Relaxed structures from a DFT study of these cases:
- a 2-atom Mn cluster on TiN(111), with a full layer of O in the places of the next N
- a single Mn adatom on TiN(111), with a full layer of O in the places of the next N
- a 3-atom Mn cluster on TiN(111), with a full layer of O in the places of the next N
- a 4-atom Mn cluster on TiN(111), with a full layer of O in the places of the next N
- a 5-atom Mn cluster on TiN(111), with a full layer of O in the places of the next N
- a 6-atom Mn cluster on TiN(111), with a full layer of O in the places of the next N

They can include metastable forms and reference structures, such as a clean host or a free molecule. Learned potentials proposed many of the starting structures, and made any amorphous part.

A slab (Mn2N36O24Ti48), relaxed in RPBE with the first 48 atoms held:
110
Lattice="10.3475 0 0 -5.1737 8.9612 0 0 0 27.7" pbc="T T F"
O 1.725 0 2
O 6.898 0 2
O -0.862 1.494 2
O 4.311 1.494 2
O 1.725 2.987 2
O 6.898 2.987 2
O -0.862 4.481 2
O 4.311 4.481 2
O -3.449 5.974 2
O 1.725 5.974 2
O -0.862 7.468 2
O 4.311 7.468 2
Ti 3.449 0 2.95
Ti 8.623 0 2.95
Ti 0.862 1.494 2.95
Ti 6.036 1.494 2.95
Ti -1.725 2.987 2.95
Ti 3.449 2.987 2.95
Ti 0.862 4.481 2.95
Ti 6.036 4.481 2.95
Ti -1.725 5.974 2.95
Ti 3.449 5.974 2.95
Ti -4.312 7.468 2.95
Ti 0.862 7.468 2.95
N 0 0 4.17
N 5.174 0 4.17
N 2.587 1.494 4.17
N 7.761 1.494 4.17
N 0 2.987 4.17
N 5.174 2.987 4.17
N -2.587 4.481 4.17
N 2.587 4.481 4.17
N 0 5.974 4.17
N 5.174 5.974 4.17
N -2.587 7.468 4.17
N 2.587 7.468 4.17
Ti 1.725 0 5.389
Ti 6.898 0 5.389
Ti -0.862 1.494 5.389
Ti 4.311 1.494 5.389
Ti 1.725 2.987 5.389
Ti 6.898 2.987 5.389
Ti -0.862 4.481 5.389
Ti 4.311 4.481 5.389
Ti -3.449 5.974 5.389
Ti 1.725 5.974 5.389
Ti -0.862 7.468 5.389
Ti 4.311 7.468 5.389
N 8.627 0.001 6.645
N 0.863 1.494 6.641
N 6.038 1.493 6.637
N -1.721 2.986 6.645
N 3.448 2.989 6.637
N 0.861 4.484 6.645
N 6.036 4.48 6.641
N -1.727 5.971 6.645
N 3.446 5.977 6.645
N 0.862 7.468 6.641
N 6.035 7.464 6.645
N -1.726 8.959 6.637
Ti 0.007 0 7.883
Ti 5.172 0.002 7.867
Ti 2.589 1.493 7.867
Ti 7.751 1.493 7.882
Ti 0.007 2.986 7.884
Ti 5.172 2.984 7.865
Ti 2.591 4.472 7.882
Ti 7.755 4.474 7.883
Ti -0.003 5.981 7.883
Ti 5.171 5.966 7.883
Ti -2.582 7.476 7.883
Ti 2.582 7.473 7.884
N -0.856 1.494 9.145
N 4.312 1.494 9.106
N 1.711 2.99 9.128
N 6.907 2.999 9.128
N -0.862 4.481 9.145
N 4.317 4.494 9.128
N 1.722 5.979 9.145
N 6.895 5.969 9.145
N -0.857 7.455 9.128
N 4.311 7.468 9.145
N -3.463 8.96 9.128
N 1.733 8.951 9.128
Ti 6.071 1.495 10.285
Ti 3.433 3.018 10.285
Ti -1.742 8.931 10.285
Ti 8.638 0.009 10.408
Ti 0.89 1.494 10.391
Ti -1.708 2.983 10.41
Ti 0.862 4.498 10.408
Ti 6.025 4.461 10.392
Ti -1.736 5.967 10.407
Ti 3.437 5.987 10.411
Ti 0.849 7.492 10.391
Ti 6.035 7.455 10.407
O 7.76 1.494 11.364
O 0.011 2.989 11.372
O 2.588 4.481 11.364
O 7.756 4.47 11.372
O -0.006 5.983 11.372
O 5.167 5.965 11.372
O -2.587 7.468 11.364
O 2.583 7.478 11.372
O -5.163 8.96 11.372
O 5.138 0.063 11.468
O 2.659 1.494 11.467
O 5.138 2.925 11.468
Mn 4.312 1.494 12.744
Mn 4.266 1.481 15.315

A slab (Mn2N36O24Ti48, net moment 0.4 μB), relaxed in PBEsol with the first 48 atoms held:
110
Lattice="10.3475 0 0 -5.1737 8.9612 0 0 0 27.7" pbc="T T F"
O 1.725 0 2
O 6.898 0 2
O -0.862 1.494 2
O 4.311 1.494 2
O 1.725 2.987 2
O 6.898 2.987 2
O -0.862 4.481 2
O 4.311 4.481 2
O -3.449 5.974 2
O 1.725 5.974 2
O -0.862 7.468 2
O 4.311 7.468 2
Ti 3.449 0 2.95
Ti 8.623 0 2.95
Ti 0.862 1.494 2.95
Ti 6.036 1.494 2.95
Ti -1.725 2.987 2.95
Ti 3.449 2.987 2.95
Ti 0.862 4.481 2.95
Ti 6.036 4.481 2.95
Ti -1.725 5.974 2.95
Ti 3.449 5.974 2.95
Ti -4.312 7.468 2.95
Ti 0.862 7.468 2.95
N 0 0 4.17
N 5.174 0 4.17
N 2.587 1.494 4.17
N 7.761 1.494 4.17
N 0 2.987 4.17
N 5.174 2.987 4.17
N -2.587 4.481 4.17
N 2.587 4.481 4.17
N 0 5.974 4.17
N 5.174 5.974 4.17
N -2.587 7.468 4.17
N 2.587 7.468 4.17
Ti 1.725 0 5.389
Ti 6.898 0 5.389
Ti -0.862 1.494 5.389
Ti 4.311 1.494 5.389
Ti 1.725 2.987 5.389
Ti 6.898 2.987 5.389
Ti -0.862 4.481 5.389
Ti 4.311 4.481 5.389
Ti -3.449 5.974 5.389
Ti 1.725 5.974 5.389
Ti -0.862 7.468 5.389
Ti 4.311 7.468 5.389
N 3.449 -0.001 6.591
N 8.626 0.001 6.599
N 0.863 1.493 6.595
N 6.037 1.493 6.591
N -1.722 2.986 6.599
N 3.448 2.988 6.591
N 0.862 4.484 6.599
N 6.035 4.48 6.595
N -1.727 5.972 6.599
N 3.446 5.976 6.599
N 0.862 7.468 6.595
N 6.036 7.464 6.599
Ti 0.006 0.001 7.804
Ti 5.172 0.002 7.793
Ti 2.589 1.493 7.793
Ti 7.751 1.493 7.803
Ti 0.006 2.985 7.804
Ti 5.172 2.984 7.791
Ti 2.591 4.472 7.803
Ti 7.756 4.475 7.803
Ti -0.003 5.98 7.804
Ti 5.171 5.967 7.803
Ti -2.583 7.475 7.804
Ti 2.582 7.472 7.804
N -0.855 1.494 9.036
N 4.312 1.494 9.005
N 1.71 2.991 9.018
N 6.909 2.998 9.018
N -0.862 4.481 9.035
N 4.316 4.495 9.018
N 1.721 5.981 9.036
N 6.894 5.967 9.035
N -0.858 7.453 9.019
N 4.311 7.468 9.035
N -3.464 8.958 9.019
N 1.735 8.951 9.018
Ti 6.078 1.495 10.154
Ti 3.429 3.024 10.154
Ti -1.745 8.926 10.154
Ti 8.638 0.008 10.268
Ti 0.892 1.494 10.254
Ti -1.708 2.984 10.27
Ti 0.862 4.497 10.268
Ti 6.024 4.459 10.255
Ti -1.735 5.967 10.267
Ti 3.438 5.987 10.27
Ti 0.848 7.494 10.254
Ti 6.035 7.455 10.267
O 7.761 1.494 11.195
O 0.009 2.989 11.198
O 2.587 4.481 11.195
O 7.757 4.471 11.198
O -0.006 5.981 11.198
O 5.167 5.966 11.198
O -2.587 7.467 11.196
O 2.584 7.477 11.198
O -5.165 8.96 11.198
O 5.145 0.052 11.304
O 2.646 1.494 11.304
O 5.144 2.936 11.303
Mn 4.312 1.494 12.418
Mn 4.305 1.5 14.789

A slab (Mn3N36O24Ti48, net moment 4.9 μB), relaxed in r2SCAN+rVV10 with the first 48 atoms held:
111
Lattice="10.3475 0 0 -5.1737 8.9612 0 0 0 27.7" pbc="T T F"
O 1.725 0 2
O 6.898 0 2
O -0.862 1.494 2
O 4.311 1.494 2
O 1.725 2.987 2
O 6.898 2.987 2
O -0.862 4.481 2
O 4.311 4.481 2
O -3.449 5.974 2
O 1.725 5.974 2
O -0.862 7.468 2
O 4.311 7.468 2
Ti 3.449 0 2.95
Ti 8.623 0 2.95
Ti 0.862 1.494 2.95
Ti 6.036 1.494 2.95
Ti -1.725 2.987 2.95
Ti 3.449 2.987 2.95
Ti 0.862 4.481 2.95
Ti 6.036 4.481 2.95
Ti -1.725 5.974 2.95
Ti 3.449 5.974 2.95
Ti -4.312 7.468 2.95
Ti 0.862 7.468 2.95
N 0 0 4.17
N 5.174 0 4.17
N 2.587 1.494 4.17
N 7.761 1.494 4.17
N 0 2.987 4.17
N 5.174 2.987 4.17
N -2.587 4.481 4.17
N 2.587 4.481 4.17
N 0 5.974 4.17
N 5.174 5.974 4.17
N -2.587 7.468 4.17
N 2.587 7.468 4.17
Ti 1.725 0 5.389
Ti 6.898 0 5.389
Ti -0.862 1.494 5.389
Ti 4.311 1.494 5.389
Ti 1.725 2.987 5.389
Ti 6.898 2.987 5.389
Ti -0.862 4.481 5.389
Ti 4.311 4.481 5.389
Ti -3.449 5.974 5.389
Ti 1.725 5.974 5.389
Ti -0.862 7.468 5.389
Ti 4.311 7.468 5.389
N 3.445 0.006 6.612
N 8.622 0 6.615
N 0.86 1.498 6.615
N 6.033 1.489 6.617
N 3.449 2.987 6.615
N 8.619 2.98 6.612
N 0.869 4.48 6.612
N 6.032 4.473 6.612
N -1.725 5.973 6.605
N 3.454 5.974 6.615
N -4.316 7.473 6.612
N 0.869 7.467 6.612
Ti -0.001 0.006 7.849
Ti -0.008 2.999 7.833
Ti -2.586 4.482 7.818
Ti 2.592 4.482 7.849
Ti -0.006 5.973 7.816
Ti 5.188 5.973 7.833
Ti -2.585 7.462 7.816
Ti -0.009 8.946 7.833
Ti 2.58 1.498 7.851
Ti 7.754 1.487 7.854
Ti 5.172 2.978 7.854
Ti 2.594 7.464 7.851
N -0.855 4.466 9.037
N 6.881 5.973 9.037
N -0.855 7.481 9.039
N 1.714 0.02 9.056
N 6.901 0.002 9.079
N 4.311 1.497 9.079
N 9.485 1.489 9.078
N 1.73 2.983 9.076
N 6.886 2.966 9.058
N 4.308 4.478 9.078
N 1.747 5.975 9.056
N 4.305 7.471 9.076
Ti -1.726 5.973 10.092
Ti 3.423 0.04 10.226
Ti 8.593 2.952 10.229
Ti 6.02 4.437 10.229
Ti 0.913 4.483 10.217
Ti -4.335 7.513 10.217
Ti 0.91 7.466 10.226
Ti 8.624 0.001 10.347
Ti 0.846 1.521 10.32
Ti 6.023 1.471 10.32
Ti 3.45 2.988 10.347
Ti 3.481 5.975 10.32
O 0.003 0.007 11.269
O 2.58 1.494 11.269
O 7.754 1.492 11.271
O 5.176 2.981 11.271
O 2.591 4.486 11.269
O 2.591 7.462 11.269
O -0.055 3.093 11.39
O -2.563 4.522 11.377
O -0.041 5.969 11.37
O 5.293 5.979 11.39
O -2.571 7.43 11.37
O -0.067 8.846 11.393
Mn -0.851 4.523 12.674
Mn -3.418 6.005 12.673
Mn -0.885 7.428 12.697

A slab (Mn3N36O24Ti48, net moment 4.9 μB), relaxed in r2SCAN+rVV10 with the first 48 atoms held:
111
Lattice="10.3475 0 0 -5.1737 8.9612 0 0 0 27.7" pbc="T T F"
O 1.725 0 2
O 6.898 0 2
O -0.862 1.494 2
O 4.311 1.494 2
O 1.725 2.987 2
O 6.898 2.987 2
O -0.862 4.481 2
O 4.311 4.481 2
O -3.449 5.974 2
O 1.725 5.974 2
O -0.862 7.468 2
O 4.311 7.468 2
Ti 3.449 0 2.95
Ti 8.623 0 2.95
Ti 0.862 1.494 2.95
Ti 6.036 1.494 2.95
Ti -1.725 2.987 2.95
Ti 3.449 2.987 2.95
Ti 0.862 4.481 2.95
Ti 6.036 4.481 2.95
Ti -1.725 5.974 2.95
Ti 3.449 5.974 2.95
Ti -4.312 7.468 2.95
Ti 0.862 7.468 2.95
N 0 0 4.17
N 5.174 0 4.17
N 2.587 1.494 4.17
N 7.761 1.494 4.17
N 0 2.987 4.17
N 5.174 2.987 4.17
N -2.587 4.481 4.17
N 2.587 4.481 4.17
N 0 5.974 4.17
N 5.174 5.974 4.17
N -2.587 7.468 4.17
N 2.587 7.468 4.17
Ti 1.725 0 5.389
Ti 6.898 0 5.389
Ti -0.862 1.494 5.389
Ti 4.311 1.494 5.389
Ti 1.725 2.987 5.389
Ti 6.898 2.987 5.389
Ti -0.862 4.481 5.389
Ti 4.311 4.481 5.389
Ti -3.449 5.974 5.389
Ti 1.725 5.974 5.389
Ti -0.862 7.468 5.389
Ti 4.311 7.468 5.389
N 3.447 0.006 6.617
N 0.868 1.493 6.617
N 6.033 1.488 6.616
N -1.721 2.983 6.604
N 3.446 2.983 6.617
N 0.87 4.481 6.616
N 6.03 4.482 6.604
N -1.721 5.98 6.603
N 3.446 5.979 6.617
N -4.315 7.475 6.616
N 0.868 7.469 6.617
N 3.447 8.957 6.617
Ti 7.765 1.499 7.827
Ti -0.006 2.986 7.825
Ti 5.177 2.995 7.826
Ti -2.586 4.482 7.798
Ti -0.006 5.975 7.824
Ti 5.176 5.969 7.825
Ti -2.584 7.464 7.825
Ti -0.007 0.013 7.865
Ti 2.588 1.494 7.867
Ti 2.602 4.481 7.864
Ti 2.586 7.469 7.867
Ti -0.006 8.951 7.864
N 6.891 2.974 9.025
N -0.848 4.481 9.028
N -3.456 5.987 9.028
N 1.732 0.014 9.079
N -0.852 1.478 9.065
N 4.297 1.493 9.081
N 1.734 2.976 9.079
N 4.293 4.481 9.065
N 1.733 5.987 9.079
N -0.853 7.484 9.065
N 4.297 7.47 9.079
N 1.731 8.948 9.081
Ti 8.638 2.957 10.139
Ti 6.003 4.479 10.138
Ti -1.706 6.006 10.144
Ti 6.002 1.435 10.24
Ti 0.932 4.483 10.236
Ti -4.344 7.529 10.236
Ti 8.601 0.017 10.331
Ti 0.862 1.518 10.331
Ti 3.474 2.976 10.333
Ti 3.472 5.986 10.331
Ti 0.864 7.444 10.334
Ti -1.747 8.948 10.333
O -0.009 0.013 11.271
O 2.587 1.493 11.284
O -2.583 4.487 11.3
O 2.603 4.48 11.271
O 2.586 7.467 11.284
O -0.009 8.946 11.271
O 7.711 1.589 11.363
O 5.281 2.992 11.363
O -0.053 3.07 11.374
O -0.055 5.886 11.364
O 5.271 5.969 11.374
O -2.635 7.377 11.365
Mn 6.909 3.006 12.694
Mn -0.866 4.437 12.66
Mn 6.863 5.949 12.659

A slab (Mn3N36O24Ti48, net moment 5.5 μB), relaxed in r2SCAN+rVV10 with the first 48 atoms held:
111
Lattice="10.3475 0 0 -5.1737 8.9612 0 0 0 27.7" pbc="T T F"
O 1.725 0 2
O 6.898 0 2
O -0.862 1.494 2
O 4.311 1.494 2
O 1.725 2.987 2
O 6.898 2.987 2
O -0.862 4.481 2
O 4.311 4.481 2
O -3.449 5.974 2
O 1.725 5.974 2
O -0.862 7.468 2
O 4.311 7.468 2
Ti 3.449 0 2.95
Ti 8.623 0 2.95
Ti 0.862 1.494 2.95
Ti 6.036 1.494 2.95
Ti -1.725 2.987 2.95
Ti 3.449 2.987 2.95
Ti 0.862 4.481 2.95
Ti 6.036 4.481 2.95
Ti -1.725 5.974 2.95
Ti 3.449 5.974 2.95
Ti -4.312 7.468 2.95
Ti 0.862 7.468 2.95
N 0 0 4.17
N 5.174 0 4.17
N 2.587 1.494 4.17
N 7.761 1.494 4.17
N 0 2.987 4.17
N 5.174 2.987 4.17
N -2.587 4.481 4.17
N 2.587 4.481 4.17
N 0 5.974 4.17
N 5.174 5.974 4.17
N -2.587 7.468 4.17
N 2.587 7.468 4.17
Ti 1.725 0 5.389
Ti 6.898 0 5.389
Ti -0.862 1.494 5.389
Ti 4.311 1.494 5.389
Ti 1.725 2.987 5.389
Ti 6.898 2.987 5.389
Ti -0.862 4.481 5.389
Ti 4.311 4.481 5.389
Ti -3.449 5.974 5.389
Ti 1.725 5.974 5.389
Ti -0.862 7.468 5.389
Ti 4.311 7.468 5.389
N 3.448 0.002 6.608
N 0.863 1.497 6.616
N 6.035 1.496 6.607
N 3.446 2.992 6.617
N 8.622 2.985 6.611
N 0.861 4.477 6.614
N 6.033 4.481 6.616
N -1.725 5.97 6.61
N 3.453 5.974 6.614
N -4.309 7.468 6.611
N 0.864 7.465 6.603
N 3.453 8.959 6.61
Ti 2.594 1.487 7.835
Ti 7.757 1.488 7.818
Ti -0.011 2.987 7.847
Ti 5.175 2.977 7.833
Ti -2.586 4.478 7.84
Ti 2.579 4.493 7.844
Ti 0.007 5.981 7.827
Ti 5.179 5.981 7.848
Ti -2.581 7.468 7.822
Ti 2.577 7.465 7.825
Ti 0.001 8.959 7.807
Ti 5.174 8.958 7.837
N 6.9 0.009 9.038
N 4.302 1.512 9.046
N -0.87 7.472 9.038
N 1.723 0.003 9.068
N -0.854 1.507 9.063
N 1.724 2.992 9.083
N 6.898 2.99 9.068
N -0.858 4.462 9.063
N 4.309 4.484 9.083
N 1.735 5.959 9.059
N 6.882 5.974 9.063
N 4.327 7.456 9.062
Ti 3.455 0.037 10.22
Ti 8.688 0 10.197
Ti 6.005 1.512 10.218
Ti -1.753 5.922 10.193
Ti 0.875 7.447 10.156
Ti 0.874 1.509 10.328
Ti 3.433 3.024 10.333
Ti 8.61 2.972 10.316
Ti 0.841 4.496 10.307
Ti 6.022 4.487 10.329
Ti 3.45 6.003 10.309
Ti -4.284 7.474 10.312
O 0.009 0.005 11.254
O 2.602 1.494 11.252
O -0.012 2.983 11.261
O 5.168 2.975 11.252
O 2.577 4.499 11.261
O 7.753 4.473 11.255
O -0.046 6.037 11.339
O 5.182 5.984 11.261
O 2.556 7.54 11.339
O 7.724 1.421 11.351
O -2.506 7.464 11.353
O 0.033 8.904 11.396
Mn 7.031 0.018 12.649
Mn -0.948 7.354 12.652
Mn 0.512 8.07 14.738

A slab (Mn3N36O24Ti48, net moment 4.2 μB), relaxed in r2SCAN+rVV10 with the first 48 atoms held:
111
Lattice="10.3475 0 0 -5.1737 8.9612 0 0 0 27.7" pbc="T T F"
O 1.725 0 2
O 6.898 0 2
O -0.862 1.494 2
O 4.311 1.494 2
O 1.725 2.987 2
O 6.898 2.987 2
O -0.862 4.481 2
O 4.311 4.481 2
O -3.449 5.974 2
O 1.725 5.974 2
O -0.862 7.468 2
O 4.311 7.468 2
Ti 3.449 0 2.95
Ti 8.623 0 2.95
Ti 0.862 1.494 2.95
Ti 6.036 1.494 2.95
Ti -1.725 2.987 2.95
Ti 3.449 2.987 2.95
Ti 0.862 4.481 2.95
Ti 6.036 4.481 2.95
Ti -1.725 5.974 2.95
Ti 3.449 5.974 2.95
Ti -4.312 7.468 2.95
Ti 0.862 7.468 2.95
N 0 0 4.17
N 5.174 0 4.17
N 2.587 1.494 4.17
N 7.761 1.494 4.17
N 0 2.987 4.17
N 5.174 2.987 4.17
N -2.587 4.481 4.17
N 2.587 4.481 4.17
N 0 5.974 4.17
N 5.174 5.974 4.17
N -2.587 7.468 4.17
N 2.587 7.468 4.17
Ti 1.725 0 5.389
Ti 6.898 0 5.389
Ti -0.862 1.494 5.389
Ti 4.311 1.494 5.389
Ti 1.725 2.987 5.389
Ti 6.898 2.987 5.389
Ti -0.862 4.481 5.389
Ti 4.311 4.481 5.389
Ti -3.449 5.974 5.389
Ti 1.725 5.974 5.389
Ti -0.862 7.468 5.389
Ti 4.311 7.468 5.389
N 0.867 1.494 6.614
N 6.033 1.494 6.61
N -1.725 2.99 6.605
N 3.451 2.99 6.617
N 0.865 4.479 6.613
N 6.032 4.485 6.615
N -1.727 5.978 6.614
N 3.446 5.971 6.615
N -4.309 7.469 6.613
N 0.858 7.463 6.615
N -1.723 8.959 6.617
N 3.449 8.959 6.605
Ti 5.184 0.008 7.834
Ti 10.338 0.005 7.823
Ti 2.583 1.494 7.838
Ti 7.759 1.494 7.801
Ti -0.01 2.982 7.822
Ti 5.183 2.979 7.834
Ti 7.76 4.473 7.824
Ti -0.005 5.967 7.847
Ti 5.169 5.981 7.847
Ti 2.586 7.475 7.824
Ti 2.584 4.478 7.86
Ti -2.589 7.471 7.86
N -0.85 1.494 9.036
N 6.892 2.998 9.038
N 1.718 8.951 9.038
N 4.302 1.494 9.07
N 1.736 2.996 9.074
N -0.857 4.489 9.061
N 4.296 4.482 9.072
N -3.445 5.993 9.069
N 1.729 5.956 9.069
N -0.877 7.467 9.072
N 4.317 7.46 9.061
N -3.438 8.952 9.074
Ti 0.938 1.494 10.231
Ti 6.032 1.494 10.206
Ti -1.709 3.014 10.153
Ti 6.001 4.552 10.225
Ti 0.827 7.396 10.225
Ti 3.465 8.934 10.154
Ti 3.482 3 10.332
Ti 0.859 4.457 10.327
Ti -1.746 5.959 10.313
Ti 3.429 5.989 10.313
Ti -4.315 7.491 10.327
Ti -1.692 8.948 10.332
O 2.608 1.494 11.259
O 2.583 4.475 11.268
O -0.011 5.954 11.262
O 5.162 5.994 11.262
O -2.59 7.474 11.268
O -0.041 0.075 11.358
O -0.04 2.913 11.358
O 5.23 3.013 11.363
O 7.714 4.427 11.354
O 2.54 7.522 11.354
O 0.057 8.936 11.363
Mn 6.941 0.059 12.484
Mn 9.331 1.494 12.463
Mn 6.941 2.928 12.484
O 7.729 1.494 13.505

A slab (Mn3N36O24Ti48, net moment 4.9 μB), relaxed in RPBE with the first 48 atoms held:
111
Lattice="10.3475 0 0 -5.1737 8.9612 0 0 0 27.7" pbc="T T F"
O 1.725 0 2
O 6.898 0 2
O -0.862 1.494 2
O 4.311 1.494 2
O 1.725 2.987 2
O 6.898 2.987 2
O -0.862 4.481 2
O 4.311 4.481 2
O -3.449 5.974 2
O 1.725 5.974 2
O -0.862 7.468 2
O 4.311 7.468 2
Ti 3.449 0 2.95
Ti 8.623 0 2.95
Ti 0.862 1.494 2.95
Ti 6.036 1.494 2.95
Ti -1.725 2.987 2.95
Ti 3.449 2.987 2.95
Ti 0.862 4.481 2.95
Ti 6.036 4.481 2.95
Ti -1.725 5.974 2.95
Ti 3.449 5.974 2.95
Ti -4.312 7.468 2.95
Ti 0.862 7.468 2.95
N 0 0 4.17
N 5.174 0 4.17
N 2.587 1.494 4.17
N 7.761 1.494 4.17
N 0 2.987 4.17
N 5.174 2.987 4.17
N -2.587 4.481 4.17
N 2.587 4.481 4.17
N 0 5.974 4.17
N 5.174 5.974 4.17
N -2.587 7.468 4.17
N 2.587 7.468 4.17
Ti 1.725 0 5.389
Ti 6.898 0 5.389
Ti -0.862 1.494 5.389
Ti 4.311 1.494 5.389
Ti 1.725 2.987 5.389
Ti 6.898 2.987 5.389
Ti -0.862 4.481 5.389
Ti 4.311 4.481 5.389
Ti -3.449 5.974 5.389
Ti 1.725 5.974 5.389
Ti -0.862 7.468 5.389
Ti 4.311 7.468 5.389
N 3.445 0.005 6.644
N 8.623 0 6.646
N 0.86 1.498 6.648
N 6.033 1.489 6.649
N 3.449 2.987 6.646
N 8.619 2.981 6.645
N 0.868 4.481 6.644
N 6.033 4.474 6.645
N -1.725 5.973 6.639
N 3.454 5.974 6.648
N -4.314 7.473 6.644
N 0.869 7.467 6.644
Ti -0.001 0.007 7.902
Ti 2.58 1.499 7.904
Ti 7.754 1.487 7.905
Ti -0.009 3.001 7.887
Ti 5.171 2.978 7.905
Ti -2.586 4.482 7.874
Ti 2.593 4.483 7.902
Ti -0.005 5.974 7.874
Ti 5.19 5.974 7.887
Ti -2.585 7.464 7.874
Ti 2.595 7.465 7.904
Ti -0.009 8.945 7.888
N 1.713 0.021 9.132
N 1.729 2.986 9.149
N 6.886 2.967 9.133
N -0.857 4.47 9.113
N 1.748 5.975 9.132
N 6.886 5.973 9.113
N -0.857 7.477 9.114
N 4.308 7.471 9.149
N 6.901 0 9.151
N 4.31 1.495 9.151
N 9.483 1.492 9.151
N 4.311 4.478 9.151
Ti -1.726 5.973 10.203
Ti 3.428 0.038 10.322
Ti 8.597 2.955 10.327
Ti 6.021 4.443 10.327
Ti 0.909 4.48 10.314
Ti -4.335 7.508 10.314
Ti 0.906 7.469 10.322
Ti 8.623 0.002 10.437
Ti 0.848 1.519 10.411
Ti 6.024 1.473 10.411
Ti 3.45 2.988 10.437
Ti 3.478 5.974 10.411
O 0.001 0.007 11.391
O 2.58 1.495 11.391
O 7.755 1.492 11.393
O 5.175 2.981 11.393
O 2.592 4.485 11.391
O 2.591 7.463 11.391
O -0.051 3.084 11.519
O -2.572 4.508 11.502
O -0.027 5.969 11.5
O 5.283 5.979 11.519
O -2.578 7.442 11.501
O -0.062 8.854 11.524
Mn -0.849 4.534 12.845
Mn -3.41 6.012 12.845
Mn -0.891 7.417 12.859

A slab (Mn3N36O24Ti48, net moment 4.8 μB), relaxed in PBEsol with the first 48 atoms held:
111
Lattice="10.3475 0 0 -5.1737 8.9612 0 0 0 27.7" pbc="T T F"
O 1.725 0 2
O 6.898 0 2
O -0.862 1.494 2
O 4.311 1.494 2
O 1.725 2.987 2
O 6.898 2.987 2
O -0.862 4.481 2
O 4.311 4.481 2
O -3.449 5.974 2
O 1.725 5.974 2
O -0.862 7.468 2
O 4.311 7.468 2
Ti 3.449 0 2.95
Ti 8.623 0 2.95
Ti 0.862 1.494 2.95
Ti 6.036 1.494 2.95
Ti -1.725 2.987 2.95
Ti 3.449 2.987 2.95
Ti 0.862 4.481 2.95
Ti 6.036 4.481 2.95
Ti -1.725 5.974 2.95
Ti 3.449 5.974 2.95
Ti -4.312 7.468 2.95
Ti 0.862 7.468 2.95
N 0 0 4.17
N 5.174 0 4.17
N 2.587 1.494 4.17
N 7.761 1.494 4.17
N 0 2.987 4.17
N 5.174 2.987 4.17
N -2.587 4.481 4.17
N 2.587 4.481 4.17
N 0 5.974 4.17
N 5.174 5.974 4.17
N -2.587 7.468 4.17
N 2.587 7.468 4.17
Ti 1.725 0 5.389
Ti 6.898 0 5.389
Ti -0.862 1.494 5.389
Ti 4.311 1.494 5.389
Ti 1.725 2.987 5.389
Ti 6.898 2.987 5.389
Ti -0.862 4.481 5.389
Ti 4.311 4.481 5.389
Ti -3.449 5.974 5.389
Ti 1.725 5.974 5.389
Ti -0.862 7.468 5.389
Ti 4.311 7.468 5.389
N 3.446 0.006 6.599
N 8.623 0 6.6
N 0.86 1.498 6.602
N 6.033 1.489 6.603
N 3.449 2.987 6.6
N 8.619 2.981 6.6
N 0.868 4.481 6.599
N 6.033 4.474 6.6
N -1.725 5.974 6.595
N 3.454 5.974 6.602
N -4.314 7.473 6.599
N 0.869 7.467 6.599
Ti -0.002 0.006 7.823
Ti 2.581 1.5 7.826
Ti 7.755 1.486 7.826
Ti -0.008 2.999 7.812
Ti 5.17 2.978 7.826
Ti -2.586 4.482 7.798
Ti 2.593 4.482 7.823
Ti -0.003 5.974 7.799
Ti 5.188 5.974 7.812
Ti -2.585 7.465 7.799
Ti 2.595 7.466 7.826
Ti -0.008 8.948 7.813
N 1.713 0.022 9.024
N 6.902 0.001 9.042
N 4.311 1.497 9.042
N 9.483 1.491 9.042
N 1.73 2.985 9.04
N 6.886 2.966 9.025
N -0.855 4.466 9.006
N 4.31 4.478 9.042
N 1.749 5.975 9.025
N 6.882 5.973 9.005
N -0.855 7.48 9.007
N 4.307 7.471 9.04
Ti -1.726 5.971 10.06
Ti 3.429 0.043 10.188
Ti 8.598 2.954 10.197
Ti 6.02 4.442 10.197
Ti 0.913 4.478 10.182
Ti 0.91 7.471 10.188
Ti 6.008 7.511 10.182
Ti 8.623 0.002 10.296
Ti 0.848 1.518 10.273
Ti 6.024 1.473 10.272
Ti 3.451 2.988 10.296
Ti 3.478 5.975 10.273
O 0.001 0.008 11.222
O 2.58 1.496 11.221
O 7.754 1.492 11.224
O 5.176 2.981 11.224
O 2.593 4.486 11.222
O 2.593 7.463 11.222
O -0.056 3.091 11.346
O -2.577 4.498 11.322
O -0.018 5.97 11.323
O 5.291 5.978 11.346
O -2.581 7.45 11.323
O -0.066 8.847 11.353
Mn -0.873 4.574 12.579
Mn -3.364 6.012 12.579
Mn -0.914 7.379 12.586
